Simulation summary

Crystal  Symmetry  Case  Theory  Remark  Result
V_Ga near the SiO2/GaN(1-100) interface  -  6.3 Å inside the GaN layer from interface no. 1, 4-fold N coordination  HSE06 hybrid DFT  one site in one model; the defect moves or rebonds away from this site; this method missed its lab check; includes rebonding  vertical level above valence band of GaN (charge +4 to +3) 1.14 eV; relaxation energy after the vertical transition (charge +4 to +3) 1.14 eV; vertical level above valence band of GaN (charge +3 to +4) -0.69 eV; relaxation energy after the vertical transition (charge +3 to +4) 0.69 eV; mass-weighted displacement ΔQ between the charge states (+4/+3) 7.5 amu^½ Å
the reaction Al(CH3)2Cl* → Al(CH3)Cl* + CH3* on Al-terminated γ-TiAl(110) precovered with 17.5 F per nm²  -  1.37 nm² cell  RPBE//rev-vdW-DF2  the layer has a lower arrangement that the search missed; the barrier may be too high, as the path starts above the reactants' lowest state; the surface itself rearranges; the search may have missed a lower arrangement of the layer; may include a further rebuilding of the surface; DFT didn't follow the whole path; it binds differently on the clean surface  energy of the transition state less that on the clean surface, both relative to the gas 0.91 eV
amorphous In-Ga-Zn-O (In:Ga:Zn = 2:1:2)  -  O atom (of a hydroxyl; neighbours Ga at 1.92 Å (which has 4 O), In at 2.15 Å (6 O); H at 0.989 Å; 0.99 Å from the defect) at an O vacancy holding two H (charge +2; as one H on metal and a hydroxyl; the missing O was bonded to 1 In, 1 Ga and 1 Zn; nearest metals Ga at 1.7 Å, In at 2.3 Å, Zn at 2.4 Å, In at 3.3 Å and Zn at 3.4 Å)  LAK ΔSCF on r²SCAN geometries  a learned potential made the glass; without the cell's charged background, about 0.2 eV higher per unit of positive charge  core-level O 1s binding-energy shift (relative to its element's mean in the defect-free film) 1.82 eV
the aqueous cleavage of the Si-N bond of Si(NH2)2(OH)-NHSiH3 (a cluster model of silicon nitride) by water  -  no further explicit waters, etchant at 1 mol/L, associative path  ωB97M-V/SMD//B3LYP-D4  this method missed its lab check; probably overstates the barrier, as another protonated group would leave first; ωB97M-V's Si-N barriers are far below those from measured etch rates  gas-phase electronic part of the Gibbs energy barrier at 25 °C 136.3 kJ/mol; continuum solvation part of the Gibbs energy barrier at 25 °C -21.1 kJ/mol; zero-point part of the Gibbs energy barrier at 25 °C -12.6 kJ/mol; thermal enthalpy part of the Gibbs energy barrier at 25 °C -0.1 kJ/mol; entropic (-TΔS) part of the Gibbs energy barrier at 25 °C -1.7 kJ/mol
V2N  P-31m  vacancy-assisted platinum migration, occupying the V lattice site, associated with a missing V atom  r2SCAN meta-GGA  not checked against measurements  solute-vacancy binding energy (positive if they attract) 0.52 eV
clean m-HfO2(-111)  -  C atom (bonded to 3 H and N; one of 5 alike) of intact adsorbed ZrCp(NMe2)3, surface concentration Γ = 0.76 nm⁻²  r²SCAN ΔSCF on r²SCAN+rVV10 geometries  not checked against measurements  core-level C 1s binding-energy shift (relative to C bonded to 3 H and N in gaseous ZrCp(NMe2)3) -0.39 eV; initial-state part of the C 1s shift (relative to C bonded to 3 H and N in gaseous ZrCp(NMe2)3) 0.76 eV; final-state (screening) part of the C 1s shift (relative to C bonded to 3 H and N in gaseous ZrCp(NMe2)3) -1.15 eV
amorphous In-Zn-O with In:Zn = 5:1  -  Zn atom (bonded to 4 O; 2.03 Å from the defect) at an O vacancy (charge +2; the missing O was bonded to 1 In and 2 Zn; nearest metals Zn at 2.0 Å, Zn at 2.1 Å, In at 2.3 Å, Zn at 3.2 Å and In at 3.6 Å)  HSE06 on r²SCAN geometries  such values missed their lab check; a learned potential made the glass  quadrupole coupling C_Q of ⁶⁷Zn -29.1 MHz
Si vacancy near the Si3N4/Si(001) interface  -  Si region, 3.8 Å from interface no. 1, 4 Si in the site's first coordination shell, ε_F at the Si valence band top, atoms exchanged with elemental Si  HISS  one site in one model; the defect moves or rebonds away from this site; includes a wider rearrangement of the stack; its rebonding leaves an atom further out short of a bond; not converged with the cell's size; not checked against measurements  formation energy (charge -1) 4.18 eV